[r2SCAN] InZn2Y2 [No. 127], neutral C interstitial (C_{i}), 30-atom cell, μi = μi(pure element): ΔEf = 0.89 eV
[PBEsol] Sn3AlLa4 [No. 25], neutral La monovacancy (V_{La}) (next to 7 Sn), 32-atom cell, μi = μi(pure element): ΔEf = 2.85 eV